Computed values

formula	symmetry	theory	density of electronic states g(E) within roughly 0.2 eV on either side of the Fermi level [states/eV per atom]
Mg₂Y₃In	P3̄m1, #164	HSE	0.639